Calculated properties

| compound | space group | case | functional | result |
|---|---|---|---|---|
| (010)-oriented BeHgZnTe3 surface | #8 | d_slab = 4.3 Å | PBEsol | VBM depth below vacuum 5.3 eV |
| (100)-oriented NbNi3 surface | #59 | d_slab = 4.2 Å | PET-OMat-S (machine-learned potential) | surface energy 2.2 J m-2 |